When TiO₂ (anatase) ((100) film at +2% biaxial strain, space group Imma, the ideal anatase cell's axes, single domain at 0 K and fixed strain) is calculated with r2SCAN+rVV10 with PBEsol's Born charges and ε∞ (remark: this method missed its lab check), the permittivity between fields of ±1 MV/cm (normal to the film) is 48.7, the polarization induced by 1 MV/cm (normal to the film) is 4.22 μC/cm² and the energy density stored at 1 MV/cm (normal to the film) is 2.11 J/cm³.